Simulation summary

Compound  Space group  Case  Functional  Remark  Result
amorphous In-Ga-Zn oxide (In:Ga:Zn = 2:1:1)  -  Zn atom (bonded to 3 O; 3.90 Å from the defect) at an O vacancy holding one H (charge -1; as H on metal; the missing O was bonded to 1 In, 1 Ga and 1 Zn; nearest metals Ga at 1.5 Å, In at 1.9 Å, Zn at 2.4 Å, Ga at 3.4 Å and Ga at 3.6 Å)  LAK on r²SCAN geometries  such values missed their lab check; a learned potential made the glass; it may ionize in a larger cell; metals trap two of the electrons, and in HSE06 such forms are almost never as stable as charge +1  zinc-67 quadrupolar coupling C_Q 52.3 MHz
reaction Ir(CH2CHCHCH2)(Cp)* → Ir(cyclo[CCHCHCHCH])(CH2CHCHCH2)* + H* on Ir(211)  -  -  harmonic transition-state theory on RPBE//rev-vdW-DF2  -  log10 kf(200 °C) in s⁻¹ 10.7; log10 kf(300 °C) in s⁻¹ 11.1; log10 kf(400 °C) in s⁻¹ 11.5
(000-1) face of 4H-SiC with one hydrogen atom bonded to every surface carbon atom  -  etch step (*Si)3CH + NF2(g) → (*Si)3C• + NHF2(g) (NF2• taking H), lateral cell size: 0.98 nm²  transition-state theory on HSE06-D3(BJ)//r²SCAN+rVV10 with a CCSD(T) cluster correction  this method missed its lab check on barriers; on the hexagonally stacked one of this polytype's two terraces; semilocal DFT tends to lower or remove radicals' barriers; the products lie above the transition state  log10 of the elementary-step rate per free surface site in s⁻¹ from the gas at p = 1 Torr and T = 25 °C -12.0; log10 of the elementary-step rate per free surface site in s⁻¹ from the gas at p = 1 Torr and T = 250 °C -5.7; log10 of the elementary-step rate per free surface site in s⁻¹ from the gas at p = 1 Torr and T = 600 °C -2.2
2H-MoTe2  P63/mmc  Ca on Mo's site  r²SCAN+rVV10  this charge state isn't settled  Bader charge on Ca for defect charge state q = 0 1.29 e; Bader charge on Ca for defect charge state q = -1 1.28 e
bare Cu(100)  -  surface Cu atom (bonded to 8 Cu, and to F of the adsorbate; 0.1 Å above the adsorbate-free surface's top heavy atom; one of 4 alike) beside reacted XeF2 (split into Xe (on Cu) and 2 × F (on Cu)), coverage 0.99 per nm²  r²SCAN+rVV10  other products may be lower  minimum Cu–Cu bond length 2.47 Å; d_max(Cu–Cu) 2.67 Å; bond length between surface Cu and adsorbate F 1.95 Å
layered hexagonal (held flat) ZnO with Al on 4.17% of the cation sites and compensating vacancies on 2.08% of the cation sites  -  stress-free, one quasi-random Zn45Al2O48 cell  r²SCAN+rVV10  -  a-axis lattice constant 3.404 Å; c 4.425 Å
amorphous Al2O3 bearing 7.2 fluorine atoms per square nanometer  -  Si atom (bonded to 2 H and 2 I) of intact adsorbed SiH2I2, areal coverage of 0.90 per square nanometer  r²SCAN on r²SCAN+rVV10 geometries  one small patch, and a learned potential made the glass; the surface is metastable, as it has a lower form  Bader charge on Si in the ground state 2.33 e; Bader atomic charge q(Si) in the core-hole final state, hole charge counted 1.02 e; Bader electron gain ΔN of the adsorbate in response to core ionization (overestimates the transferred charge) 0.09
reaction Ti(N(CH3)2)2Cl2* → Ti(N(CH3)2)Cl2* + N(CH3)2* on Al-terminated Al3Ti(110) precovered with 8.6 Cl per nm²  -  periodic surface cell of 1.4 square nanometres  harmonic transition-state theory on r²SCAN+rVV10//rev-vdW-DF2  the same calculation in rev-vdW-DF2 missed its lab check on clean surfaces' barriers; the surface itself rearranges; may include the slab's own magnetism; the program warned about an electronic state; may include a further rebuilding of the surface; the layer is metastable; only an estimate, as no saddle converged; may be too fast, as any rise to the separated fragments isn't counted  log10 kf(200 °C) in s⁻¹ -19.4; log10 kf(300 °C) in s⁻¹ -13.3; log10 kf(400 °C) in s⁻¹ -9.1; base-10 logarithm of the reaction probability per incident gas molecule at 300 °C, if not blocked by the layer -25.8